With MACE-MPA-0+D3(BJ) (machine-learned potential), we obtain for Bi2Sb6Se5STe6 in Pm a bulk modulus of 36 GPa.

With PET-OMAD-S+D3(BJ) (machine-learned potential), we obtain for Al4 As1 P1 Sb2 in Pm a bulk modulus of 66 GPa.

Calculations on PtCu4 in R-3m with PET-OMat-S (machine-learned potential) yield a bulk modulus of 160 GPa.

Calculations on Ge2 Sb1 Sc1 Te5 in P3m1 with rVV10 yield a bulk modulus of 41 GPa.